| crystal | symmetry | system | functional | remark | result |
|---|---|---|---|---|---|
| AlMe2Cl adsorbed on Si0.5Ge0.5(100)-(2×1), with one Cl on each dimer atom | - | molecular adsorbate, areal density 0.82 nm⁻² | r2SCAN+rVV10 | one random arrangement of the alloy; at best metastable, as a reacted form is lower in r2SCAN+rVV10 | surface distortion energy 0.39 eV; adsorbate distortion energy 0.18 eV; adsorbate-surface interaction energy E_int at the adsorbed geometry -1.08 eV; nonlocal vdW term of the adsorption energy -0.37 eV |
| ordered Hf0.5Zr0.5O2 | P2_1 | Gd_{Zr} center, atomically ordered alloy | r2SCAN with HSE06 band edges + a polaron self-interaction correction | a charge may not be stable; this method missed its lab check on levels | zero-phonon line for electron capture in charge state 0 4.94 eV; lattice relaxation energy for electron capture by the 0 charge state 1.05 eV; average phonon energy ⟨ħω⟩ for electron trapping at a defect of charge 0 51 meV; lower bound to the Huang-Rhys S factor for electron capture at a centre in charge state 0 20.6; classical barrier for electron capture by multiphonon emission at a center of charge 0 3.60 eV; FWHM at 300 K of the luminescence from electron capture by a centre of charge 0 0.63 eV |
| gas-phase reaction Sn(OEt)4 + H2S → Sn(OEt)3(SH) + EtOH | - | - | transition-state theory on ωB97M-V//PBE0-D3(BJ) | not checked against measurements; the barrier from the reactants' complex may be much higher | common logarithm of the pseudo-unimolecular rate constant in s⁻¹ at 200 °C with the co-reactant at 100 Pa 0.9; common logarithm of the pseudo-unimolecular rate constant in s⁻¹ at 300 °C with the co-reactant at 100 Pa 1.1; common logarithm of the pseudo-unimolecular rate constant in s⁻¹ at 400 °C with the co-reactant at 100 Pa 1.3 |
| AlFI2_ad → AlFI_ad + I_ad on Al-terminated γ-TiAl (110) | - | - | rev-vdW-DF2 | this method puts whole depositions too far uphill | energy of reaction with all species adsorbed separately 0.15 eV |